Crystal & Space group & System & Method & Remark & Result \\
\hline
aqueous cleavage of the Ga-O bond of Ga(OH)2(H2O)-OSn(OH)3 (a cluster model of an oxide of In, Ga, Zn or Sn, such as IGZO or ITO) by HF2⁻ & - & 3 further explicit waters, etchant at 1 mol/L, a path on which the metal first binds the new group & r2SCAN-D4/SMD//B3LYP-D4 & this method missed its lab check; the metal has fewer neighbors than in many solids, so may react far more easily than its film; the metal may hold too few waters; ωB97M-V's barriers on metals are below measured ones; forms with a further bridge, which can be much lower, were left out & largest free energy barrier at 25 °C measured from the reactants or any preceding minimum 38.7 kJ mol⁻¹; log10 of the Eyring rate constant per bond (s⁻¹) at 25 °C and 1 M etchant 6.0 \\
solid Fe2(C2H4OSe2)(CO)6 (C2H4OSe2 has SMILES [Se-]COC[Se-]) & - & molecular crystal, space group P21, 2 formula units per primitive cell, an ordered model of a disordered crystal & r2SCAN-D4//rev-vdW-DF2 & the same calculation in rev-vdW-DF2 missed its lab check on differences between like compounds; melting and decomposition are ignored; this method overstates metal-organics' vapor pressures, on average over tenfold & base-10 logarithm of the vapor pressure in Pa at 25 °C -0.2; base-10 logarithm of the vapor pressure in Pa at 75 °C 2.3; base-10 logarithm of the vapor pressure in Pa at 125 °C 4.1; subl. temp. (VP = 1 mmHg) 345 K \\
MgO & Fm-3m & Al on Mg's site next to a vacancy of Mg, charge 0, spin 1/2, about Cs symmetry, nucleus: O with 6 Mg at 2.08 to 2.14 Å, 2.94 Å from the atom with the most spin, mean of 2 alike & r2SCAN on HSE06 geometries & HSE06, which gave the structure, may spread the hole too far; its structure isn't quite that of the measured centre & quadrupolar coupling constant χ of oxygen-17 -0.59 MHz; Voronoi spin population of the atom 0.030 electrons \\
vanadium disilicide & P6$_{2}$22 & S bound to the V vacancy, S next to 6 Si and 1 V, including the vacancy's formation, S taken from S2 gas, removed V referred to the pure element & RPBE on rescaled r2SCAN geometries & not checked against measurements & solution energy without ZPE correction 4.21 eV; energy of solution corrected for zero-point vibrations using r2SCAN frequencies 4.25 eV \\
bare Rh(111) & - & C atom (in C8H13Pt; bonded to 3 H and Pt; C-Pt 2.05 Å) of the adsorbed product of the step Pt(MeCp)Me3 → Pt(MeCp)Me2* + Me*, coverage 1.01 per nm² & PBEsol ΔSCF on r2SCAN+rVV10 geometries & its lab check passed, but had no case like this; the product may have lower forms; a charge-transfer final state, so the main line may lie higher & C 1s core-level binding energy relative to E$_{F}$ (calibrated against one experimental peak) 283.42 eV \\
adsorbed Si$_{3}$H$_{8}$ splitting into adsorbed SiH$_{3}$SiH$_{2}$ and adsorbed SiH$_{3}$ on the Si-terminated (10$\bar{1}$2) facet of NbSi$_{2}$, precovered with 7.8 CH$_{3}$ nm⁻² & - & 1.53 nm² cell & harmonic transition-state theory on r2SCAN+rVV10//rev-vdW-DF2 & the same calculation in rev-vdW-DF2 missed its lab check on clean surfaces' barriers; the surface itself rearranges; it may split as it lands; the saddle has no imaginary mode on a rigid slab; the layer rearranges into a higher form than its reference, and a lower one may exist; may include a further rebuilding of the surface; further bonds break past the saddle & log10 of the forward rate constant in s⁻¹ at 200 °C -2.0; log10 of the forward rate constant in s⁻¹ at 300 °C 0.1; log10 of the forward rate constant in s⁻¹ at 400 °C 1.5 \\
the gas-phase ligand exchange BBr3 + Al(C2H5)3 → BBr2CH2CH3 + Al(C2H5)2Br & - & - & r2SCAN-D4//ωB97X-D3(BJ) & not checked against measurements & enthalpic barrier at 298 K from infinitely separated reactants along the singlet reaction path -5.9 kJ mol⁻¹ \\
near-interface interstitial H atom in the HfO$_{2}$-on-GaN(0001) stack & - & 4.6 Å into the amorphous HfO2 from interface 2, the N face, (000-1), of GaN against HfO2, bonded to 1 O at charge +1, bonded to 3 Hf at charge -1 & TASK & one site in one model; the H stays a proton, with its electrons on the stack's own atoms; not converged with the cell's size; the same calculation in HSE06 missed its lab check & effective electron correlation energy, U_eff, of the defect in charge state 0 -2.44 eV \\
6-layer stack of WS$_{2}$ in AbA BcB CaC AbA CaC BcB stacking & - & sites lettered from the bottom, anions in capitals & optB86b-vdW & not checked against measurements & valence band maximum with respect to the top-surface vacuum level -5.243 eV; CB edge position vs. top vacuum level -4.182 eV \\
the reaction SiH3N(CH3)2* → SiH2N(CH3)2* + H* on Si-terminated tetragonal WSi2(112) precovered with 6.4 Br per nm² & - & 1.24 nm² cell & r2SCAN+rVV10//rev-vdW-DF2 & the same calculation in rev-vdW-DF2 missed its lab check on clean surfaces' barriers; the surface itself rearranges; the layer has a lower arrangement that the search missed; the layer rearranges into a higher form than its reference, and a lower one may exist; DFT didn't follow the whole path & reaction barrier measured from the adsorbed reactant 0.93 eV \\
HfOF$_{2}$ in the amorphous phase & - & reaction Hf* + 4 F* + 2 H2(g) → Hf vacancy + HfH2F2(g) + 2 HF(g) at a top Hf atom (originally bonded to 6 F), 1.39 nm² cell & RPBE//r2SCAN+rVV10 & r2SCAN+rVV10 missed its lab check on which materials etch; one site of one small amorphous model & overall reaction energy per removed atom 4.93 eV \\
amorphous HfO2 on amorphous In3GaZn2O8 & - & In atom (bonded to 5 O at 2.09 to 2.25 Å; 2.4 Å from the defect's centre; 0.5 Å into the amorphous In3GaZn2O8 from the interface) at an O vacancy with added 2 H (charge +4; 2.1 Å into the amorphous In3GaZn2O8 from the interface) in a stack & PBEsol ΔSCF on HSE06 geometries & atoms' shifts narrowly missed their lab check; one small model of the interface; includes a wider rearrangement of the stack; the passivant doesn't stay bonded at the defect; a final state kept from drawing electrons into an empty level & In 3d binding energy shift with respect to the same atom without the defect 1.21 eV; initial-state term of ΔE$_{B}$(In 3d) relative to the same atom in the defect-free model 1.25 eV; core-hole screening contribution to the In 3d shift with respect to the same atom in the absence of the defect -0.04 eV \\